| compound | space group | case | theory | remark | result |
|---|---|---|---|---|---|
| ZnMn7N2 | P4/mmm | (001)-oriented surface | RPBE | - | CO adsorption energy (RPBE) -1.37 eV |
| Zr3AlN2 | P63/mmc | (10-10)-oriented surface | RPBE | - | CO adsorption energy (RPBE) -1.534 eV |
| AlZr3N | Cmcm | (130)-oriented surface | RPBE | - | CO adsorption energy (RPBE) -2.40 eV |
| Rh7Ru5 | Cmmm | - | RPBE | - | CO adsorption energy (RPBE) -1.71 eV; COOH adsorption energy (RPBE) -1.15 eV |
| Nb3Hf2Si4 | P21/c | (110)-oriented surface | RPBE | - | CO adsorption energy (RPBE) -1.90 eV |
| Ce4Rh4Si3 | C2/c | (100) surface | RPBE | - | CO adsorption energy (RPBE) -1.791 eV |
| Ti2SiN | P63/mmc | (10-10) surface | RPBE | - | CO adsorption energy (RPBE) -0.87 eV |
| In3BiTe2 | I4/mmm | (110)-oriented surface | RPBE | relaxed again to a volume 9% larger than its try's | CO adsorption energy (RPBE) -0.02 eV; COOH adsorption energy (RPBE) 0.06 eV; difference in adsorption energies ΔΔE_ads(CO − COOH) at the RPBE level -0.08 eV |
| CuGa | Pnma | (100) surface | RPBE | relaxed again to a volume 8% larger than its try's | CO adsorption energy (RPBE) -0.26 eV; COOH adsorption energy (RPBE) -0.02 eV; difference in adsorption energies ΔΔE_ads(CO − COOH) at the RPBE level -0.24 eV |
| Au3Pd2Sr3 | Cmcm | (001)-oriented surface | RPBE | relaxed again to a volume 8% larger than its try's | CO adsorption energy (RPBE) -0.50 eV |
| Zr8N5 | P-4m2 | (100)-oriented surface | RPBE | - | CO adsorption energy (RPBE) -3.747 eV |
| Ti3Rh2In3 | P-62m | (10-10) surface | RPBE | - | CO adsorption energy (RPBE) -1.597 eV |